DFT results

r2SCAN+U+rVV10 shifted to the HSE06 gap run on monoclinic cesium trichlorochromate(II) (CsCrCl3) [C2/c, No. 15] finished: direct optical absorption onset E_onset at 1 μm⁻¹ = 3.28 eV, theoretical onset energy in excess of the band gap E_g = 0.05 eV, direct optical absorption onset E_onset at 10 μm⁻¹ = 5.92 eV, absorption coefficient at 589 nm from direct transitions = 0.00 per μm, η_max of an ideal 0.5 μm thick solar cell (direct transitions only) = 1.1 %